{"compound": "cubic BiCu3Se4", "space_group": "#215", "method": "r²SCAN", "formation energy from the elements [eV atom⁻¹]": -0.2}
{"compound": "hexagonal Ni7Mo", "space_group": "#187", "method": "r²SCAN", "formation energy from the elements [eV atom⁻¹]": 0.1}